Y2MgCo2 in P4/mbm | r²SCAN | ΔH_f -0.05 eV/atom
TiMo2C3 in P63/mmc | r²SCAN | incompressibility 332 GPa
RaBaCoF6 in I4mm | r²SCAN | computed smallest valence-to-conduction band separation at the same k-point 1.75 eV
ZnMn₄S₈ in F4̄3m, No. 216 | GGA-PBEsol | ΔH_f -0.65 eV/atom
NaIr₂As₂ in I4/mmm, No. 139 | r²SCAN | ΔH_f -0.43 eV/atom
TiFe₃N in P4/mmm, No. 123 | r²SCAN | ΔH_f -0.64 eV/atom
Li4MnO4F in I-4 | HSE06 | magnetic moment per atom 0.20 μB per atom
CdFeF4 in C2/c | r2SCAN+U (remark: the magnetic order is undecided) | largest site-resolved magnetic moment 3.45 Bohr magnetons | J_s 0.62 T | magnetic energy difference ΔE = E_other − E_FM (lowest-energy other order) 0.0 meV per magnetic atom
KCuZrTe₃ in Cmcm, No. 63 | HSE06 | magnetic moment per atom 0.00 μB per atom
SrCaSi in Pnma, No. 62 | diffusion Monte Carlo on cohesion (with LDA's fixed nodes) | E_coh (DMC) 3.20 eV/atom
Cs₄Na₂TlP₃ in Fmm2, No. 42 | r²SCAN | ΔH_f -0.38 eV/atom
RaBaHf₂O₆ in P6₃/mmc, No. 194 | r²SCAN | magnetic moment per atom 0.00 μB per atom
Cs₃GaPb₄ in Cmc2₁, No. 36 | r²SCAN | magnetic moment per atom 0.00 μB per atom
SrZnBr₄ in I4₁/amd, No. 141 | r2SCAN+rVV10 | V/N 33.4 Å³/atom
LuBiSe3 in P21/m | r2SCAN+rVV10 | V/N 28.8 Å³/atom
HgAu₂GeTe₄ in I222, No. 23 | r2SCAN+rVV10 | V/N 29.7 Å³/atom